formula & symmetry & case & theory & theoretical energy gap [eV] \\
\hline
Ta3Si4 & I4/mmm & - & rVV10 & 0.00 \\
VGe & P213 & on the lattice of TaGe & DFT-PBEsol & 0.00 \\